At the r2SCAN+rVV10 level, B₂NpO₆ (C2, no. 5) shows a formation enthalpy of -2.8 eV per atom.
According to r2SCAN+rVV10, Br₄K₃Tl (Pm3̄m, no. 221) has a formation enthalpy of -1.7 eV per atom.